Compound & System & Functional & Result \\
\hline
the transition state in the aqueous cleavage of the Sn-O bond of Sn(OH)F2-OSn(OH)3 (a cluster model of SnO2) by water & 3 further explicit waters, in pure water, hydrolysis; at this point: Sn-O breaks & B3LYP-D4/C-PCM & tin–oxygen separation along the bond to the leaving group 3.107 Å; modulus of the imaginary frequency ω$_i$ 60 cm^-1 \\
second transition state in the aqueous cleavage of the Sn-O bond of Sn(OH)3-OSn(OH)3 (a cluster model of SnO2) by oxalic acid & 3 further explicit waters, etchant at 1 mol/L, a path on which the metal first binds the new group; at this point: Sn-O forms & B3LYP-D4/C-PCM & tin–oxygen separation along the bond to the leaving group 2.105 Å; modulus of the imaginary frequency ω$_i$ 73 cm^-1; Sn···O distance for the bond being formed 3.009 Å; angle between the forming bond and the leaving-group bond 60 degrees \\
second transition state in the aqueous cleavage of the Sn-O bond of Sn(OH)3-OSn(OH)3 (a cluster model of SnO2) by acetic acid & 3 further explicit waters, etchant at 1 mol/L, a path on which the metal first binds the new group; at this point: Sn-O breaks and H transfer & B3LYP-D4/C-PCM & tin–oxygen separation along the bond to the leaving group 2.850 Å; modulus of the imaginary frequency ω$_i$ 82 cm^-1 \\